## scandium(III) telluride [R-3c]
r2SCAN+rVV10 results
average Bader volume of Sc: 11.8 Å³
average Bader volume of Te: 42.2 Å³

## ZnPtAsO6 [P-31c]
r2SCAN results
average Bader volume of Zn: 9.0 Å³
average Bader volume of Pt: 11.8 Å³
average Bader volume of As: 5.9 Å³
average Bader volume of O: 11.2 Å³

## Cs<sub>2</sub>Co<sub>3</sub>RhF<sub>12</sub> [C2/m]
r2SCAN+U results
average Bader volume of Cs: 37.7 Å³
average Bader volume of Co: 8.3 Å³
average Bader volume of Rh: 11.8 Å³
average Bader volume of F: 14.2 Å³

## SrPd [P63/mmc]
r2SCAN results
average Bader volume of Sr: 21.5 Å³
average Bader volume of Pd: 34.6 Å³

## Li8Pb2Mn2O11 [P1]
r2SCAN+U results
average Bader volume of Li: 3.1 Å³
average Bader volume of Pb: 18.3 Å³
average Bader volume of Mn: 7.1 Å³
average Bader volume of O: 14.5 Å³

## Mg<sub>2</sub>AuAl<sub>3</sub> [P6<sub>3</sub>/mmc]
r2SCAN results
average Bader volume of Mg: 6.7 Å³
average Bader volume of Au: 38.4 Å³
average Bader volume of Al: 18.2 Å³

## Rb6CaTe4 [P63mc]
r2SCAN+rVV10 results
average Bader volume of Rb: 32.2 Å³
average Bader volume of Ca: 16.2 Å³
average Bader volume of Te: 66.7 Å³

## La<sub>6</sub>CoRh [R-3]
r2SCAN results
average Bader volume of La: 35.1 Å³
average Bader volume of Co: 27.6 Å³
average Bader volume of Rh: 33.3 Å³